We ran r²SCAN on Sr₄Bi₃Te in Pm3̄m, no. 221 and found that its magnetic moment per atom is 0.00 μB per atom. We ran r²SCAN on NaCaSb in Pnma, no. 62 and found that its magnetic moment per atom is 0.00 μB per atom.